[PBE] Pb2ZrSnO6 (Amm2): conduction-band effective mass = 0.33 mₑ